Simulation summary

formula	system	functional	remark	result
SiF4 adsorbed on the fluorinated m-HfO2(-111) surface with a surface F density of 18.3 nm⁻²	coverage 0.76 × 10¹⁴ cm⁻², molecular state	RPBE-D3//r2SCAN+rVV10	not checked against measurements; the surface is metastable, as it has a lower form	adsorption energy (negative if bound) -0.12 eV
AlMe2(OiPr) adsorbed on Si(100)-(2×1), with one H on each dimer atom	coverage 0.85 × 10¹⁴ cm⁻², molecular state	r2SCAN+rVV10	not checked against measurements; counts from the monomer, though the vapour can be largely dimers; at best metastable, as a reacted form is lower in r2SCAN+rVV10	adsorption energy (negative if bound) -0.56 eV
adsorbed WF6 on amorphous SiO2 at an OH coverage of 4.1 groups per nm²	coverage 0.69 × 10¹⁴ cm⁻², molecular state	rev-vdW-DF2//r2SCAN+rVV10	the same calculation in r2SCAN+rVV10 missed its lab check; one small patch, and a learned potential made the glass; the surface is metastable, as it has a lower form; at best metastable, as a reacted form is lower in r2SCAN+rVV10	adsorption energy (negative if bound) -0.44 eV
Mo(C6H6)2 on non-crystalline Si3N4 with surface densities of 4.3 NH2 and 4.3 NH per nm²	coverage 0.86 × 10¹⁴ cm⁻², molecular state	ωB97M-V//r2SCAN+rVV10	not checked against measurements; one small patch, and a learned potential made the glass; the surface is metastable, as it has a lower form	adsorption energy (negative if bound) -0.94 eV
chd adsorbed on Ru(0001) precovered with 2.9 tmm per nm²	1.02 nm² cell, chd: 1,3-cyclohexadiene, tmm: trimethylenemethane	optB88-vdW//rev-vdW-DF2	the same calculation in rev-vdW-DF2 missed its lab check on clean surfaces	adsorption energy (negative if bound) -0.54 eV
SiH4 adsorbate on monoclinic ZrO2(001) bearing 7.5 bridging F per nm² from fluorination	coverage 0.93 × 10¹⁴ cm⁻², molecular state	ωB97M-V//r2SCAN+rVV10	not checked against measurements	adsorption energy (negative if bound) -0.45 eV
BHF2 adsorbed on Mo(110)	-	optB88-vdW//rev-vdW-DF2	the same calculation in rev-vdW-DF2 missed its lab check	adsorption energy (negative if bound) -1.12 eV; formation energy (against HF(g), BH3(g) and H2(g)) -4.12 eV
SiMe3(OMe) adsorbed on amorphous Al2O3 with 7.2 OH per nm²	coverage 0.90 per nm², intact	r2SCAN+rVV10	not checked against measurements; one small patch, and a learned potential made the glass; the surface is metastable, as it has a lower form	adsorption energy (negative if bound) -1.19 eV
cyclo[CH2CH2CH2CHCH] adsorbed on Si-terminated NbSi2(10-12)	-	rev-vdW-DF2	this method missed its lab check	adsorption energy (negative if bound) -1.10 eV; formation energy (against CH4(g) and H2(g)) 3.71 eV
CH4/Si0.5Ge0.5(100)-p(2×2), bare surface, buckled dimers	coverage 0.82 × 10¹⁴ cm⁻², molecular state	rev-vdW-DF2//r2SCAN+rVV10	the same calculation in r2SCAN+rVV10 missed its lab check; one random arrangement of the alloy	adsorption energy (negative if bound) -0.17 eV
SiH3Br* on Si-terminated t-WSi2(112)	-	RPBE//rev-vdW-DF2	the same calculation in rev-vdW-DF2 missed its lab check	adsorption energy (negative if bound) 0.15 eV; formation energy (against SiH4(g), HBr(g) and H2(g)) -0.53 eV
atomic O adsorbed on GaN(0001), with H on three in four of the top Ga atoms	coverage 0.95 per nm²	rev-vdW-DF2//r2SCAN+rVV10	not checked against measurements; the slab has an unscreened polarization field; at best metastable, as a reacted form is lower in r2SCAN+rVV10; a bond of the surface opens	adsorption energy (negative if bound) -2.33 eV; adsorption energy (against half a free O2 molecule) 0.75 eV
AlHCl2 adsorbed on Al/Ni-terminated NiAl(110)	-	r2SCAN+rVV10//rev-vdW-DF2	the same calculation in rev-vdW-DF2 missed its lab check	adsorption energy (negative if bound) -2.25 eV; formation energy (against Al(s), HCl(g) and H2(g)) -3.92 eV
H2 over hydroxylated h-La2O3(0001) (hexagonal, 10.0 OH per nm²)	coverage 0.83 × 10¹⁴ cm⁻², molecular state	ωB97M-V//r2SCAN+rVV10	not checked against measurements; one of several forms of this termination; the surface is metastable, as it has a lower form	adsorption energy (negative if bound) -0.15 eV
W(CO)6 adsorbed at the hydroxylated (001) surface of anatase TiO2, with a terminal OH density of 4.7 nm⁻²	coverage 0.78 × 10¹⁴ cm⁻², molecular state	rev-vdW-DF2//r2SCAN+rVV10	not checked against measurements; the real surface's reconstruction is left out	adsorption energy (negative if bound) -0.44 eV
HF adsorbed on the bare (111) facet of Ir	coverage 0.98 × 10¹⁴ cm⁻², molecular state	rev-vdW-DF2	the same calculation in r2SCAN+rVV10 missed its lab check	adsorption energy (negative if bound) -0.17 eV